Calculated properties

Formula	Space group	System	Functional	Remark	Result
In2O3 in the amorphous phase	-	O atom (bonded to 3 In; 3.03 Å from the defect) at an O vacancy (charge +2; the missing O was bonded to 3 In; nearest metals In at 2.4 Å, In at 2.6 Å, In at 2.8 Å, In at 3.8 Å and In at 3.9 Å)	DFT-r2SCAN	not checked against measurements; a learned potential made the glass; without the cell's charged background, about 0.2 eV higher per unit of positive charge; with the core hole its sign may differ	ΔEB(O 1s, initial state) with respect to the pristine-film O average 0.26 eV; initial-state oxygen 1s core-electron binding energy minus that of the same atom without the defect 0.27 eV
gas-phase reaction GeMe3(OH) → GeMe3 + OH	-	-	a collision-limit estimate on CCSD(T)//PBE0-D3(BJ)	not checked against measurements	upper bound on log10(k∞/s⁻¹) at 200 °C -31.9; upper bound on log10(k∞/s⁻¹) at 300 °C -23.3; upper bound on log10(k∞/s⁻¹) at 400 °C -17.2
low-cristobalite SiO2(101) carrying 4.9 single silanol (≡Si–OH) sites per nm²	-	etch step (*O)2TiF2 + H2O(g) → (*O)TiF2(OH) + *OH (H2O breaking the Ti-O back bond; once the site has reacted with 1 HF; Ti in place of the reacting Si atom; the site also has a dative bond to *OH), 1.63 nm² slab model	HSE06-D3(BJ)//r2SCAN+rVV10	not checked against measurements	E_ads of the reactant (negative if bound) -0.62 eV; ΔE (separated reactants → product) 0.10 eV
3C-SiC	F-43m, no. 216	point defect B_i, charge state +3	DFT-HSE06	-	B–C interatomic distance (4 closest C neighbours) 1.74 Å; B–C bond-stretching force constant (4 nearest C neighbours) 1.9 eV/Å²; B–Si interatomic distance (6 closest Si neighbours) 2.30 Å; B–Si bond-stretching force constant (6 nearest Si neighbours) 5.9 eV/Å²